Computed values

| compound | system | functional | remark | BE(In 3d5/2) relative to E_vac of the surface prior to adsorption (single-line experimental calibration) [eV] |
|---|---|---|---|---|
| clean InP(110) | surface In atom (bonded to 3 P, and to O of the adsorbate; 0.5 Å below the adsorbate-free surface's top heavy atom) beside intact adsorbed H2O, coverage 0.68 per nm² | PBEsol ΔSCF on r²SCAN+rVV10 geometries | its lab check passed, but had no case like this; its calibration, in a metal, may not carry over | 449.25 |
| fluorinated (111) surface of cubic bixbyite In2O3 with 3.4 bridging F atoms per nm² | surface In atom (bonded to 4 O, and to 2 F of the adsorbate; 1.1 Å below the adsorbate-free surface's top heavy atom; one of 2 alike) beside reacted MoF6 (split into F5MoO (with O from the slab, on In) and F (on In)), coverage 0.56 per nm² | PBEsol ΔSCF on r²SCAN+rVV10 geometries | its lab check passed, but had no case like this; its calibration, in a metal, may not carry over; other products may be lower | 450.11 |
| hydroxylated monoclinic HfO2(-111) surface (2.3 terminal OH/nm², 2.3 bridging OH/nm²) | In atom (in C2H6In; bonded to 2 C, and to 2 O of the surface) of the adsorbed product of the step O-H* + InMe3 → O-InMe2* + CH4, coverage 0.76 per nm² | r²SCAN ΔSCF on r²SCAN+rVV10 geometries | its lab check passed, but had no case like this; its calibration, in a metal, may not carry over; the product may have lower forms | 449.58 |
| (OH + H)/AlN(10-10) (one Al-OH bond per top Al, one N-H bond per top N) | In atom (bonded to 3 C, and to O of the surface) of intact adsorbed InMe3, coverage 1.08 per nm² | PBEsol ΔSCF on r²SCAN+rVV10 geometries | its lab check passed, but had no case like this; the surface is metastable, as it has a lower form; its calibration, in a metal, may not carry over | 448.53 |
| hydroxylated α-Al2O3(0001), with 15.3 bridging OH per nm² | In atom (bonded to 3 N, and to O of the surface) of intact adsorbed In(NMe2)3, coverage 0.73 per nm² | HSE06 ΔSCF on r²SCAN+rVV10 geometries | its lab check passed, but had no case like this; its calibration, in a metal, may not carry over | 449.16 |
| amorphous InGaZnO4 with 6.9 OH per nm² | In atom (in C5H8InO3; bonded to 3 O, and to 3 O of the surface) of the adsorbed product of the step O-In(acac)2* + H2O → O-In(OH)(acac)* + Hacac (earlier: In(acac)3 binds at O-H and loses acac as Hacac), coverage 0.86 per nm² | PBEsol ΔSCF on r²SCAN+rVV10 geometries | its lab check passed, but had no case like this; one small patch, and a learned potential made the glass; the surface is metastable, as it has a lower form; its calibration, in a metal, may not carry over; the product may have lower forms | 449.06 |